Calculated properties

GGA-PBEsol run on Co₂CrGaO₆ [R3], -1.6% isotropic strain within the (0001) plane finished: net magnetic moment μ = 0.30 μB/atom